We ran r²SCAN on ScFe₄Si₂ (space group Pnnm, no. 58) and found that its elastic tensor component C11 is 196 GPa, its elastic tensor component C12 is 114 GPa, its elastic tensor component C13 is 115 GPa, its elastic tensor component C22 is 220 GPa, its elastic tensor component C23 is 62.0 GPa and its elastic tensor component C33 is 254 GPa.
We ran r²SCAN on InGaSn₃ (space group P2₁/m, no. 11) and found that its elastic tensor component C44 is 11.7 GPa, its elastic tensor component C55 is 7.1 GPa, its elastic tensor component C66 is 4.3 GPa, its elastic tensor component C15 is -3.0 GPa, its elastic tensor component C25 is 4.3 GPa and its elastic tensor component C35 is -0.4 GPa.
When Mg₄NiPd (space group P4/mmm, no. 123) is calculated with r²SCAN, the elastic tensor component C11 is 107 GPa, the elastic tensor component C12 is 56.3 GPa, the elastic tensor component C13 is 52.8 GPa, the elastic tensor component C33 is 64.5 GPa, the elastic tensor component C44 is 60.8 GPa and the elastic tensor component C66 is 50.2 GPa.
We ran r2SCAN+U on Bi₂MnRuO₈ (space group Cmmm, no. 65) and found that its elastic tensor component C11 is 340 GPa, its elastic tensor component C12 is 8.0 GPa, its elastic tensor component C13 is 152 GPa, its elastic tensor component C22 is 307 GPa, its elastic tensor component C23 is 88.5 GPa and its elastic tensor component C33 is 317 GPa.
We ran r2SCAN+rVV10 on claudetite II (As₂O₃) and found that its elastic tensor component C44 is 8.5 GPa, its elastic tensor component C55 is 13.2 GPa, its elastic tensor component C66 is 21.7 GPa, its elastic tensor component C15 is 5.1 GPa, its elastic tensor component C25 is 1.8 GPa and its elastic tensor component C35 is 1.6 GPa.
When CuNiSbS4 (space group Imma) is calculated with r²SCAN, the elastic tensor component C11 is 140 GPa, the elastic tensor component C12 is 40.1 GPa, the elastic tensor component C13 is 63.7 GPa, the elastic tensor component C22 is 165 GPa, the elastic tensor component C23 is 65.9 GPa and the elastic tensor component C33 is 128 GPa.
When Ba₂GaBiAs (space group P2₁/m, no. 11) is calculated with r2SCAN+rVV10, the elastic tensor component C11 is 41.3 GPa, the elastic tensor component C12 is 10.8 GPa, the elastic tensor component C13 is 19.3 GPa, the elastic tensor component C22 is 29.4 GPa, the elastic tensor component C23 is 24.8 GPa and the elastic tensor component C33 is 52.0 GPa.
When ZrPd₅ (space group C2/m, no. 12) is calculated with r²SCAN, the elastic tensor component C46 is -2.4 GPa.
We ran r²SCAN on In₅Ga₄Sn (space group Cm, no. 8) and found that its elastic tensor component C44 is 6.4 GPa, its elastic tensor component C55 is 13.2 GPa, its elastic tensor component C66 is 19.8 GPa, its elastic tensor component C15 is -5.7 GPa, its elastic tensor component C25 is -6.9 GPa and its elastic tensor component C35 is 0.9 GPa.
We ran r²SCAN on PrMnSi₂ (space group Cmcm, no. 63) and found that its elastic tensor component C11 is 149 GPa, its elastic tensor component C12 is 45.2 GPa, its elastic tensor component C13 is 39.3 GPa, its elastic tensor component C22 is 180 GPa, its elastic tensor component C23 is 58.9 GPa and its elastic tensor component C33 is 142 GPa.
When ZrTa₃C₄ (space group Pm3̄m, no. 221) is calculated with r²SCAN, the elastic tensor component C11 is 683 GPa, the elastic tensor component C12 is 125 GPa and the elastic tensor component C44 is 192 GPa.
We ran r²SCAN on V₂Ru₃Ir₃ (space group Pm, no. 6) and found that its elastic tensor component C46 is -3.8 GPa.
We ran r²SCAN on Ho₃Pd₄Ge₄ (space group Immm, no. 71) and found that its elastic tensor component C44 is 62.0 GPa, its elastic tensor component C55 is 60.2 GPa and its elastic tensor component C66 is 74.3 GPa.
We ran r2SCAN+rVV10 on TiV₂Te₆ (space group C2/m, no. 12) and found that its elastic tensor component C44 is 18.1 GPa, its elastic tensor component C55 is 14.6 GPa, its elastic tensor component C66 is 21.4 GPa, its elastic tensor component C15 is 1.6 GPa, its elastic tensor component C25 is 5.9 GPa and its elastic tensor component C35 is 8.7 GPa.
When NaEu(C2O4)(SO3)·3H2O (space group P-1) is calculated with r2SCAN+rVV10, the elastic tensor component C44 is 24.7 GPa, the elastic tensor component C55 is 9.7 GPa, the elastic tensor component C66 is 10.3 GPa, the elastic tensor component C14 is -1.0 GPa, the elastic tensor component C15 is -1.9 GPa and the elastic tensor component C16 is -0.7 GPa.
We ran r²SCAN on La₂ScNi₉ (space group R3̄m, no. 166) and found that its elastic tensor component C11 is 204 GPa, its elastic tensor component C12 is 119 GPa, its elastic tensor component C13 is 87.6 GPa, its elastic tensor component C33 is 191 GPa, its elastic tensor component C44 is 45.7 GPa and its elastic tensor component C14 is 5.4 GPa.
We ran r²SCAN on Ag2InAl (space group Pmm2) and found that its elastic tensor component C44 is 43.7 GPa, its elastic tensor component C55 is 33.0 GPa and its elastic tensor component C66 is 31.0 GPa.
When ScHfSnC (space group P-6m2) is calculated with r²SCAN, the elastic tensor component C11 is 248 GPa, the elastic tensor component C12 is 63.3 GPa, the elastic tensor component C13 is 60.4 GPa, the elastic tensor component C33 is 237 GPa and the elastic tensor component C44 is 75.4 GPa.
We ran r2SCAN+U on orthorhombic Ni₄Nb₂O₉ (space group Pbcn, no. 60) and found that its elastic tensor component C44 is 68.1 GPa, its elastic tensor component C55 is 78.8 GPa and its elastic tensor component C66 is 82.5 GPa.
We ran r²SCAN on SrPt₃Ge (space group I4mm, no. 107) and found that its elastic tensor component C11 is 182 GPa, its elastic tensor component C12 is 91.3 GPa, its elastic tensor component C13 is 114 GPa, its elastic tensor component C33 is 225 GPa, its elastic tensor component C44 is 50.3 GPa and its elastic tensor component C66 is 41.5 GPa.
We ran r²SCAN on Y₂CrAlC (space group P4/mmm, no. 123) and found that its elastic tensor component C11 is 202 GPa, its elastic tensor component C12 is 18.6 GPa, its elastic tensor component C13 is 46.0 GPa, its elastic tensor component C33 is 219 GPa, its elastic tensor component C44 is 71.4 GPa and its elastic tensor component C66 is 39.8 GPa.
When Ba2TeSe (space group R-3m) is calculated with r2SCAN+rVV10, the elastic tensor component C11 is 62.2 GPa, the elastic tensor component C12 is 19.3 GPa, the elastic tensor component C13 is 27.0 GPa, the elastic tensor component C33 is 54.5 GPa, the elastic tensor component C44 is 29.9 GPa and the elastic tensor component C14 is 11.1 GPa.
We ran r²SCAN on Mg7Ni2In2 (space group Immm) and found that its elastic tensor component C44 is 41.4 GPa, its elastic tensor component C55 is 41.1 GPa and its elastic tensor component C66 is 28.7 GPa.
When ThCl4 (space group I41/a) is calculated with r2SCAN+rVV10, the elastic tensor component C11 is 48.0 GPa, the elastic tensor component C12 is 9.5 GPa, the elastic tensor component C13 is 25.3 GPa, the elastic tensor component C33 is 93.3 GPa, the elastic tensor component C44 is 18.5 GPa and the elastic tensor component C66 is 4.8 GPa.
When Mn₂RhIr₆ (space group C2/m, no. 12) is calculated with r²SCAN, the elastic tensor component C11 is 429 GPa, the elastic tensor component C12 is 180 GPa, the elastic tensor component C13 is 192 GPa, the elastic tensor component C22 is 442 GPa, the elastic tensor component C23 is 205 GPa and the elastic tensor component C33 is 451 GPa.
When C₁₀H₂₈Co₂N₂O₁₈ (space group P1̄, no. 2) is calculated with r2SCAN+U+rVV10, the elastic tensor component C11 is 73.3 GPa, the elastic tensor component C12 is 17.5 GPa, the elastic tensor component C13 is 25.2 GPa, the elastic tensor component C22 is 36.4 GPa, the elastic tensor component C23 is 23.7 GPa and the elastic tensor component C33 is 49.5 GPa.
When Co₃AuSi₆ (space group R3̄m, no. 166) is calculated with r²SCAN, the elastic tensor component C11 is 243 GPa, the elastic tensor component C12 is 155 GPa, the elastic tensor component C13 is 85.8 GPa, the elastic tensor component C33 is 370 GPa, the elastic tensor component C44 is 27.6 GPa and the elastic tensor component C14 is -2.0 GPa.
We ran r²SCAN on Rh3Te4 (space group C2/m) and found that its elastic tensor component C46 is 1.3 GPa.
We ran r²SCAN on Cu₇Al (space group Fm3̄m, no. 225) and found that its elastic tensor component C11 is 190 GPa, its elastic tensor component C12 is 139 GPa and its elastic tensor component C44 is 93.9 GPa.
We ran r2SCAN+U on CuMgCoO₄ (space group Imma, no. 74) and found that its elastic tensor component C44 is 102 GPa, its elastic tensor component C55 is 105 GPa and its elastic tensor component C66 is 43.9 GPa.
When kyanite (Al₂SiO₅) is calculated with r²SCAN, the elastic tensor component C24 is -7.7 GPa, the elastic tensor component C25 is -1.2 GPa, the elastic tensor component C26 is -3.1 GPa, the elastic tensor component C34 is 0.0 GPa, the elastic tensor component C35 is -19.6 GPa and the elastic tensor component C36 is 0.3 GPa.
When TaVMn₂Ir₂Al₂ (space group P4̄m2, no. 115) is calculated with r²SCAN, the elastic tensor component C11 is 440 GPa, the elastic tensor component C12 is 149 GPa, the elastic tensor component C13 is 163 GPa, the elastic tensor component C33 is 435 GPa, the elastic tensor component C44 is 144 GPa and the elastic tensor component C66 is 136 GPa.